Within r2SCAN meta-GGA, oxygen vacancy near the a-SiO₂/a-InGaZnO₄ interface (5.6 Å into the amorphous SiO2 from interface 1) (remark: one site in one model; one charge is only metastable; a lower state of another sort isn't counted; the same calculation in HSE06 missed its lab check) is found to have a (+2/+1) charge transition level above the a-InGaZnO₄ VBM of 2.42 eV.